Calculated properties

formula; case; method; net unpaired spin on all aluminum atoms combined [electrons]; net unpaired spin on all gallium atoms combined [electrons]; net unpaired spin on all magnesium atoms combined [electrons]; net unpaired spin on all oxygen atoms combined [electrons]
sapphire (aluminum(III) oxide); Ga_Al–Mg_Al, charge 0, spin 1/2, about C1 symmetry; PBEsol on HSE06 geometries; 0.00; 0.00; 0.00; 1.00